Within HSE06, the (100) surface of Mg4NiO5 [C2/m] (4.3 Å film) (remark: doubtful) is found to have a net magnetic moment of 0.15 μB/atom.
The (10-10) surface of D019 Fe3Ga [P63/mmc] (8.8 Å film) was studied in HSEsol, where its net magnetic moment equals 2.05 μB/atom.